Computed values

* monolayer MoS2, etch step F2(g) → 2 F (together on 1 S) (F2 breaking its F-F bond), 1.40 nm² cell: HSE06-D3(BJ)//r²SCAN+rVV10 (remark: not checked against measurements) reaction energy (from the separated reactants to the product) -1.69 eV